## tetragonal SrTiO3 (space group I4/mcm), W on Ti's site, charge +1, spin 1/2, about C1 symmetry, nucleus: Ti with 6 O at 1.88 to 2.03 Å, 3.95 Å from the atom with the most spin
r²SCAN on HSE06 geometries results
remark: not checked against measurements; some of the distortion may be the host's own
quadrupole coupling eQVzz/h of ⁴⁷Ti: -3.45 MHz